Compound, Symmetry, Case, Method, Remark, E_form [eV per atom], experimental value
LaInBi, I41md, -, AM05, doubtful: it includes the strain energy of another functional's geometry, -0.48, -
TiS, P63mc, -, PBE, doubtful: it includes the strain energy of another functional's geometry, -1.00, "TiS (NiAs type, P63/mmc): formation enthalpy -271.96 kJ/mol (298 K)"
Ge2InGaTe5, P3m1, -, revPBE, doubtful: it includes the strain energy of another functional's geometry, -0.13, -
MgCu2Zn3O6, R3, -, SevenNet-l3i5 (machine-learned potential), -, -1.24, -
CaPbZr2O6, Amm2, -, MACE-MPA-0+D3(BJ) (machine-learned potential), -, -3.03, -
Nb2S5, C2, -, PBE, -, -0.70, -
ZnSnO2, P4mm, -, rev-vdW-DF2, -, -1.27, -
GeSi4C, P3m1, -, vdW-DF-cx, -, 0.36, -
Ti4Si3Ge, P2/m, -, LDA, -, -0.58, -
Ni7Ge2Si2, P3m1, -, AM05, doubtful: it includes the strain energy of another functional's geometry, -0.38, -
AlBN2, P-3m1, -, LDA, doubtful: it includes the strain energy of another functional's geometry, -0.84, -
Sn5CdO6, P4mm, -, optB88-vdW, doubtful: it includes the strain energy of another functional's geometry, -1.40, -
Bi4NO4I, C2/m, -, LDA, -, -0.71, -
TiMo2AlCo8, P3m1, -, PBEsol, -, -0.14, -
BiAlO3, R3m, -, revTPSS, -, -2.20, -
SnSi2O6, C2, -, LDA, doubtful: it includes the strain energy of another functional's geometry, -2.60, -
VSnS2Se2, P3m1, -, r2SCAN+rVV10, doubtful: it includes the strain energy of another functional's geometry, -0.67, -
Pb3C2Ge, P63mc, -, r2SCAN+D3(BJ), doubtful: it includes the strain energy of another functional's geometry, 1.17, -
Eu2SiS4, P21/m, -, PBE+U, -, -1.84, -
Sn3Si4Ge7, R3m, R3m order with 43% unlike pairs, AM05, -, 0.08, -
TiW2B6, R-3m, -, SevenNet-l3i5 (machine-learned potential), -, -0.48, -
InB3Sb4, Pmm2, -, PBE, -, 0.43, -
GeSb2S4, I-4m2, -, AM05, -, -0.13, -
AlTaO4, I41md, -, r2SCAN, doubtful: it includes the strain energy of another functional's geometry, -3.21, -
GeTe, P63/mmc, -, rev-vdW-DF2, -, -0.04, GeTe (R3m): formation enthalpy -33.5 kJ/mol
ScCu2AlO4, P-3m1, -, r2SCAN, -, -2.37, -
InGaSbAs, Pmm2, -, PET-OMat-S (machine-learned potential), -, -0.17, -
Al6Se5S, Cm, -, PBE+D3(BJ), -, -0.69, -
ScMn6Sn6, P6/mmm, -, r2SCAN, doubtful: it includes the strain energy of another functional's geometry, -0.15, -
RhPtCuAl3, Pmmm, -, PET-OMAD-S (machine-learned potential), -, -0.45, -
MgZn3S3Te, P3m1, -, LAK, doubtful: it includes the strain energy of another functional's geometry, -1.06, -
Ba3SnTi2O9, P4/mmm, -, PBE, -, -2.76, -